Simulation summary

Fe2Rh3Si (P-3m1, trigonal), double counting: fixed, bands: r2scan, kelvin: 600
functional: r²SCAN+DMFT at 600 K with a fixed double counting, paramagnetic
PM-state E_gap (DMFT): 0.0 eV
largest long-lived local moment along one axis in paramagnetic DMFT: 2.81 Bohr magnetons
largest unscreened (instantaneous) local moment along one axis within DMFT: 2.97 Bohr magnetons

HfMo2O6 (P21, monoclinic)
functional: r2SCAN
heat of formation: -2.6 eV/atom

Sr2Al2HfO7 (P-421m, tetragonal)
functional: HSE06
theoretical energy band gap: 5.2 eV

Hf2Ag3B3 (Cmcm, orthorhombic)
functional: r2SCAN
volumetric mass density: 11.02 g/cm³

MnNBr(001) slab (Pmmn, orthorhombic)
functional: r²SCAN+rVV10
work function: 5.7 eV

Y2Fe3CoGe4(001) slab (P-4m2, tetragonal)
functional: r2SCAN
surface energy σ: 1.6 J/m2

B2O3(31-1) slab (Cc, monoclinic)
functional: r2SCAN
surface energy σ: 0.8 J/m2
measured: B2O3 (phase not stated): mean surface energy 0.096 J/m² (solid)

TaV2In (P4/mmm, tetragonal)
functional: r2SCAN
largest local moment: 1.98 Bohr magnetons
saturation magnetization: 0.00 T
spin polarization ratio at the Fermi energy (absolute value): 0.00 %
energy gain of the FM state over the most stable alternative spin configuration: -181 meV per magnetic atom

Sr2NiPd3 (R-3m), (20-25) surface, no spin
functional: r2SCAN
work function: 2.8 eV

CrGeTe3 (Fdd2, orthorhombic)
functional: r²SCAN+rVV10
K_0: 40 GPa
measured: CrGeTe3 (R-3): bulk modulus 48 GPa (298 K, Birch-Murnaghan fit with pressure derivative 4, high-pressure XRD)

Rb2K4CdP2Te (P4/mmm)
functional: HSE06
theoretical minimum direct band gap: 1.29 eV
theoretical electronic band gap E_g with SOC included: 1.27 eV

Y2RuO5 (C2/c, monoclinic)
functional: r2SCAN
net magnetization: 0.0 μB/atom

MgV2S3 (R-3c, rhombohedral)
functional: PBEsol
volumetric mass density: 4.06 g/cm³
decomposition energy ΔE_d (compound minus competing phases): 173 meV/atom

Tl5Gd3O12 (P-3m1)
functional: r2SCAN
remark: the magnetic order is undecided
net magnetization: 0.0 μB/atom

Cd3InCr8AsSe3S12(001) slab (P1, triclinic)
functional: r2SCAN
remark: may be polar
surface energy σ: 0.8 J/m2

Al2SnO5 (Pnnm, orthorhombic)
functional: r²SCAN+rVV10
heat of formation: -2.7 eV/atom

PtSn3O5 (P-3m1, trigonal)
functional: r²SCAN+rVV10
mean atomic volume: 14 A^3/atom

InGeSi (Cmcm, orthorhombic)
functional: PET-MAD, harmonic, on a structure that the potential relaxed and DFT didn't
wavenumber of the lowest-lying q = 0 optical phonon computed with an ML potential (negative for an unstable mode): 1 cm⁻¹
highest Γ-point phonon frequency without LO-TO splitting (machine-learning potential): 500 cm⁻¹
lowest phonon frequency at cell-doubling wavevectors from a machine-learning potential (negative if imaginary): -8 cm⁻¹
MLIP minimum phonon frequency ω_min (negative if imaginary, otherwise 0): -8 cm⁻¹
highest phonon frequency from a machine-learned interatomic potential: 500 cm⁻¹

GeIrO4 (P21/c, monoclinic)
functional: HSE06
net magnetization: 0.0 μB/atom

Sr2Y2Se5 (Pnnm, orthorhombic)
functional: r2SCAN
heat of formation: -2.3 eV/atom

PdTe4 (P4/mmm, tetragonal)
functional: r²SCAN+rVV10
mean atomic volume: 28 A^3/atom

AgAuIn2Te4 (P-42m, tetragonal)
functional: r2SCAN
mean atomic volume: 35 A^3/atom

AgCuPO4 (P21/c, monoclinic)
functional: r²SCAN+rVV10
largest local moment: 0.69 Bohr magnetons
saturation magnetization: 0.00 T
energy gain of the FM state over the most stable alternative spin configuration: -13.6 meV per magnetic atom

Mg5Be7As8 (P21/m, monoclinic)
functional: diffusion Monte Carlo on cohesion (with LDA's fixed nodes)
DMC cohesive energy: 3.15 eV/atom